Calculated properties

We ran transition-state theory on ωB97M-V//r2SCAN+rVV10 on the reaction MoO2Cl2 → MoO2Cl* + Cl* at a full inhibitor layer of (dimethylamino)trimethylsilane (bound by SiMe3(NMe2) + F* → C2H6N* + SiC3H9F; 2.5 per nm²), less one molecule per cell, on a-HfO2 with 6.7 F/nm² (1.19 nm² cell, gas at 10 Pa) (remark: not checked against measurements; one patch of a glass that a learned potential made; the slab has a lower form; with estimated vibrations) and found that its lg(k/s⁻¹) for the reaction starting from the adsorbed state, 400 °C is 7.3.

When the reaction Hf(OiPr)4 → C12H27HfO4* + H* (by C-H scission; Hf(OiPr)4 = tetraisopropoxohafnium) at a full inhibitor layer of aniline (bound by aniline → C6H6N* + ½ H2; 5.4 per nm²) on clean Cu(111) surface (1.48 nm² cell, gas at 10 Pa) is calculated with transition-state theory on rev-vdW-DF2//r2SCAN+rVV10 (remark: not checked against measurements; a higher saddle may lie on the way; a surface atom is drawn up, over an unknown barrier; an unconfirmed saddle; the inhibitors move aside, over an unknown barrier; with estimated vibrations), the lg(k/s⁻¹) for the reaction starting from the adsorbed state, 250 °C is -10.0, the log10 of the back-reaction rate constant in s⁻¹ at 250 °C is 9.2 and the log10 of the fraction of impinging molecules that react at 250 °C is -23.9.

We ran transition-state theory on rev-vdW-DF2//r2SCAN+rVV10 on the reaction O-[C3H9Si]* + Mn(iPr-amd)2 → O-Mn(iPr-amd)* + [C3H9Si]iPr-amd (Mn(iPr-amd)2 = bis(N,N'-diisopropylacetamidinato)manganese) at a full inhibitor layer of (dimethylamino)trimethylsilane (bound by SiMe3(NMe2) + H* → SiC3H9* + C2H7N; 2.8 per nm²), less one molecule per cell, on amorphous SiO2 with 4.1 OH/nm² (1.45 nm² cell, gas at 10 Pa) (remark: not checked against measurements; a higher saddle may lie on the way; an unconfirmed saddle; crowded by its periodic images; one patch of a glass that a learned potential made; the slab has a lower form; with estimated vibrations) and found that its lg(k/s⁻¹) for the reaction starting from the adsorbed state, 250 °C is -19.2.